Simulation summary

Co3Pt (space group I4/mmm), (100) surface plane, 7.2 Å film; r2SCAN; work function Φ 4.62 eV
Hf4SiP (space group P4/mcc); PBEsol (remark: without LO-TO splitting); highest Γ-point phonon frequency 355 cm-1
RhCu8 (space group I4/mmm), (110) surface plane, 21.5 Å film; r2SCAN+D3(BJ)-ATM; electronic DOS in a window of about ±0.2 eV centered on the Fermi energy 0.430 states/eV per atom
Ca2Ga2O5 (space group Ima2), Zr_Ga defect (4-fold site), 1 in 8; PBEsol; substitution energy E_sub -1.33 eV
TaMoSSe3 (space group P3m1), neutral Ta interstitial, 48-atom cell; r2SCAN-L; electronic DOS in a window of about ±0.4 eV centered on the Fermi energy 0.345 states/eV per atom
Heusler TiCo2Al (space group Fm-3m), Re_Al defect, 1 in 8; optB86b-vdW; electronic DOS in a window of about ±0.4 eV centered on the Fermi energy 0.637 states/eV per atom; spin polarization around the Fermi energy 33.12 %; total spin magnetic moment of the cell 12.02 μ_B; maximum local spin moment 0.943 μ_B
RuTlF6 (space group R-3m), (11-20) surface plane, 11.5 Å film; PBEsol; E_surf 0.06 J/m^2
In3S4 (space group I41/amd), Au_In defect (4-fold site), 1 in 12; PBEsol; electronic DOS in a window of about ±0.4 eV centered on the Fermi energy 0.219 states/eV per atom
IrNi3Se8, neutral Va_Se defect (next to 3 Ni) in a sheet, 36-atom cell; r2SCAN+SOC (remark: doubtful); work function Φ 5.41 eV
Ca2Zn2S3O (space group Pmm2); r2SCAN+rVV10 (remark: doubtful: it includes the strain energy of another functional's geometry); enthalpy of mixing ΔH_mix from the Pmmn end members CaZnO2 and CaZnS2 113.0 meV per atom
MgZn4 (space group C2/m), neutral Va_Mg defect, 30-atom cell; PBEsol; electronic DOS in a window of about ±0.4 eV centered on the Fermi energy 0.322 states/eV per atom
Sb2Se (space group P-3m1), neutral B_i defect, 36-atom cell, Sb-rich; optB88-vdW (remark: doubtful: it includes the strain energy of another functional's geometry); defect formation energy 2.84 eV
Sc4Ir3Ag (space group R-3m); vdW-DF3-opt2; electronic DOS in a window of about ±0.2 eV centered on the Fermi energy 0.496 states/eV per atom
CaScPt2Ga2 (space group P-3m1), Nb substituting for Sc, 1 in 6; r2SCAN+SOC; electronic DOS in a window of about ±0.4 eV centered on the Fermi energy 0.524 states/eV per atom
beta-Y2Si2O7 (space group C2/m), B substituting for Si, 1 in 6; PBEsol; total spin magnetic moment of the cell 1 μ_B; maximum local spin moment 0.381 μ_B
W2S3Te, Se substituting for S (site 2 of 3) in a sheet, 8.33% Se; r2SCAN+rVV10 (remark: doubtful); electron affinity χ 4.36 eV